First-principles data

r2SCAN meta-GGA gives polarite (Pd2PbBi) a plasma frequency ωp of 3.86 eV, a Fermi velocity vF (rms) of 5.75 ×10⁵ m/s, a ρ·λ of 20.8 ×10⁻¹⁶ Ω m², a lowest Drude plasma frequency of 3.48 eV, a maximum Drude plasma frequency of 4.15 eV and a ρλ product along the best axis of 18.9 ×10⁻¹⁶ Ω m². r²SCAN+rVV10 predicts that PdSnSe4 (space group C2/m) has a slope of Eg versus pressure of -101 meV/GPa, a theoretical slope of Eg versus the natural logarithm of volume of 3.78 eV, a theoretical derivative of the smallest direct gap with respect to ln V of 5.09 eV and a modulus of hydrostatic compression of 37.3 GPa. r²SCAN+rVV10 gives Fr2PtO2 (space group I4/mmm) a magnetization M of 0.0 μB/atom. r2SCAN meta-GGA predicts that PdIn5 (space group Pmma) has a N(EF) of 0.35 per eV per atom.